First-principles data

crystal  symmetry  case  theory  result
Ta5 W1  C2/m  -  DFT-PBEsol  V/N 17.3 Å3/atom
AgMg2GaS4  I-42m  (110) surface  r²SCAN+rVV10  surface formation energy 0.71 J/m2
Al2SbAs  I-42d  Ge on As's site  r²SCAN+rVV10, against HSE06's band edges  deepest defect level measured from the nearest band edge 0.08 eV; depth of the impurity acceptor level above the top of the valence band 0.08 eV
As2 Cd1 O8 Zr1  C2/m  -  r²SCAN+rVV10  E_f -2.00 eV atom⁻¹
Mn12Ge5  C2/m  -  DFT-r2SCAN  shear modulus 50 GPa; Young's modulus (Y) 121 GPa
B4 Ba7 Se13  C2/c  -  DFT-HSE06  calculated direct gap Eg^dir 2.93 eV; bandgap calculated with spin–orbit coupling (SOC) 2.80 eV
ordered Ba0.125Ca0.875F2  Fm-3m  -  PBE0  calculated bandgap energy 9.79 eV
Bi1 In2 Pt3  Cmcm  -  r²SCAN+rVV10  V/N 20.8 Å3/atom